pristine Ir(111), ordered monolayer of the carboxylic acid C13H23F3O2 (R-COOH → RCOO* + ½ H2, R = 12,12,12-trifluorododecyl), 3.93 molecules per square nanometre, with 1 in the computational cell
functional: optB88-vdW on rev-vdW-DF2 geometries
remark: this kind of calculation missed its lab check; such changes were mostly too negative; noisy by about 0.05 eV
change in work function on coating: -0.75 eV

clean hexagonal La2O3(0001), ordered monolayer of the carboxylic acid C7H6O2 (R-COOH → RCOO* + H*, R = phenyl, H* on a surface anion), 3.74 molecules per square nanometre, with 2 in the computational cell
functional: rev-vdW-DF2
remark: this kind of calculation missed its lab check; such changes were mostly too negative; includes a rearrangement of the surface
change in work function on coating (the step in the vacuum level, with no band bending): -1.27 eV

pristine Al(111), ordered monolayer of the thiol C8H18S (R-SH → RS* + ½ H2, R = octyl), 4.84 molecules per square nanometre, with 1 in the computational cell
functional: optB88-vdW on rev-vdW-DF2 geometries
remark: this kind of calculation missed its lab check; such changes were mostly too negative; noisy by about 0.05 eV; a thicker slab binds a little more weakly
change in work function on coating: -0.80 eV

pristine Rh(111), ordered monolayer of the carboxylic acid C5H10O2 (R-COOH → RCOO* + ½ H2, R = butyl), 4.6 molecules per square nanometre, with 2 in the computational cell
functional: BEEF-vdW on rev-vdW-DF2 geometries
remark: this kind of calculation missed its lab check; such changes were mostly too negative
change in work function on coating: -1.46 eV

pristine Ag(111), ordered monolayer of the phosphonic acid C12H27O3P (R-PO(OH)2 → RPO3* + H2, R = dodecyl), 4.63 molecules per square nanometre, with 1 in the computational cell
functional: r2SCAN+rVV10 on rev-vdW-DF2 geometries
remark: this kind of calculation missed its lab check; such changes were mostly too negative
change in work function on coating: 0.70 eV

bare Ti(0001), ordered monolayer of the carboxylic acid C9H18O2 (R-COOH → RCOO* + ½ H2, R = octyl), 3.85 molecules per nm², 2 per cell
functional: r2SCAN+rVV10 on rev-vdW-DF2 geometries
remark: this kind of calculation missed its lab check; r2SCAN+rVV10's magnetism here may be an artefact; such changes were mostly too negative; a carboxylate has bent over, and binds through its carbon too; without spin, though the layer may be magnetic
change in work function on coating: -1.78 eV

bare rutile TiO2(110), ordered monolayer of the thiol C6H6S (R-SH → RS* + H*, R = phenyl, H* on a surface anion), 3.49 molecules per nm², 2 per cell
functional: optB88-vdW on rev-vdW-DF2 geometries
remark: this kind of calculation missed its lab check; sensitive to the slab's thickness; such changes were mostly too negative; protons moved, so the layer isn't quite the equation's product
change in work function on coating (the step in the vacuum level, with no band bending): -1.06 eV

bare tetragonal SrTiO3(001), TiO2-ended, ordered monolayer of the amine C18H39N (R-NH2 → RNH2*, R = octadecyl), 4.95 molecules per square nanometre, with 3 in the computational cell
functional: BEEF-vdW on rev-vdW-DF2 geometries
remark: this kind of calculation missed its lab check; such changes were mostly too negative
change in work function on coating (the step in the vacuum level, with no band bending): -2.67 eV

bare Ru(10-10), ordered monolayer of the carboxylic acid C9H18O2 (R-COOH → RCOO* + ½ H2, R = octyl), 3.49 molecules per nm², 2 per cell
functional: r2SCAN+rVV10 on rev-vdW-DF2 geometries
remark: this kind of calculation missed its lab check; such changes were mostly too negative
change in work function on coating: -1.20 eV

hydroxylated monoclinic ZrO2(-111), with 4.5 bridging OH per nm², ordered monolayer of the silanetriol C18H40O3Si (O-H* + R-Si(OH)3 → O-Si(OH)2R* + H2O, R = octadecyl), 2.25 molecules per nm², 1 per cell
functional: BEEF-vdW on rev-vdW-DF2 geometries
remark: this kind of calculation missed its lab check; such changes were mostly too negative; the silanes aren't cross-linked; protons moved, so the layer isn't quite the equation's product; includes a rearrangement of the surface
change in work function on coating (the step in the vacuum level, with no band bending): -0.61 eV

bare Co(0001), ordered monolayer of the carboxylic acid C7HF5O2 (R-COOH → RCOO* + ½ H2, R = pentafluorophenyl), 3.17 molecules per nm², 2 per cell
functional: rev-vdW-DF2
remark: this kind of calculation missed its lab check; such changes were mostly too negative
change in work function on coating: 0.08 eV

bare wurtzite ZnO(10-10), ordered monolayer of the thiol C11H22S (R-SH → RS* + H*, R = undec-10-enyl, H* on a surface anion), 4.47 molecules per square nanometre, with 3 in the computational cell
functional: r2SCAN+rVV10 on rev-vdW-DF2 geometries
remark: this kind of calculation missed its lab check; such changes were mostly too negative
change in work function on coating (the step in the vacuum level, with no band bending): -0.32 eV